{"compound": "Cr2CaB6", "space_group": "Immm, #71", "system": "neutral calcium on the chromium site, 27-atom cell", "method": "HSE06", "density of states within about 0.4 eV of the Fermi level [states/eV per atom]": 0.269}
{"compound": "thortveitite-type indium digermanate", "system": "bismuth substitutional on germanium, 1 in 6", "method": "AM05", "remark": "doubtful: it includes the strain energy of another functional's geometry", "substitution energy [eV]": 3.8}
{"compound": "B2 ScIr", "space_group": "Pm-3m", "system": "(110) surface, 11.3 Å film", "method": "SCAN+rVV10", "work function [eV]": 4.4}
{"compound": "Zr6GeBi2", "space_group": "P-62m, #189", "method": "PBEsol", "volume [Å³ per atom]": 22}
{"compound": "PbC4O4", "space_group": "I41/amd", "system": "neutral C vacancy (3-fold site), 36-atom cell", "method": "rev-vdW-DF2", "calculated widest gap near the Fermi level [eV]": 1.188, "calculated gap between filled and empty levels [eV]": 1.188}
{"compound": "AlV4C2P(11-20)", "space_group": "P-6m2, #187", "system": "4.4 Å film", "method": "SevenNet-l3i5 (machine-learned potential)", "surface energy [J/m²]": 2.4}
{"compound": "ordered Zr0.5Ti0.5Se1.25Te0.75", "space_group": "P1, #1", "system": "bismuth substitutional on tellurium (site 2 of 3), 1 in 9", "method": "HSEsol", "density of states within about 0.4 eV of the Fermi level [states/eV per atom]": 0.284}
{"compound": "Sr4PBr5", "space_group": "C2/m, #12", "method": "LDA", "calculated band gap [eV]": 1.9}
{"compound": "Zr5HfN5", "space_group": "P-1, #2", "method": "HSE06", "density of states within about 0.4 eV of the Fermi level [states/eV per atom]": 0.314}
{"compound": "ordered Cs0.5K0.5NaTe", "space_group": "P4mm, #99", "system": "bromine substitutional on tellurium (site 2 of 2), 1 in 8", "method": "r2SCAN", "substitution energy [eV]": 0.5}
{"compound": "Mo3W4Nb2", "space_group": "P-3m1, #164", "system": "neutral niobium on the molybdenum site (next to 8 W), 36-atom cell", "method": "SOGGA", "density of states within about 0.4 eV of the Fermi level [states/eV per atom]": 0.482}
{"compound": "NiPdCo2(11-20)", "space_group": "P-6m2, #187", "system": "3.8 Å film", "method": "PET-OMat-S (machine-learned potential)", "surface energy [J/m²]": 2.0}
{"compound": "Co2AgAl4", "space_group": "R-3m", "system": "(11-20) surface, 4.2 Å film", "method": "PBEsol+SOC", "density of states within about 0.2 eV of the Fermi level [states/eV per atom]": 0.881, "largest spin moment on one atom [μB]": 1.330, "largest orbital moment on one atom, in size [μB]": 0.067}
{"compound": "ordered Ir4CuAl2.5Ga0.5", "space_group": "Amm2, #38", "method": "r2SCAN", "mean distance from Al to its 8 nearest neighbours [Å]": 2.585}
{"compound": "Fr2Te3(110)", "space_group": "Cmc21, #36", "system": "6.9 Å film", "method": "PBEsol", "surface energy [J/m²]": 0.2}
{"compound": "Zn3CuPd2Hf3", "space_group": "P-62m, #189", "method": "PET-OMat-S (machine-learned potential)", "shear modulus (Hill average) [GPa]": 46.26, "Young's modulus (Hill average) [GPa]": 123.3, "elastic constant C11 [GPa]": 183.4, "elastic constant C12 [GPa]": 87.16, "elastic constant C13 [GPa]": 107.7, "elastic constant C33 [GPa]": 140.2}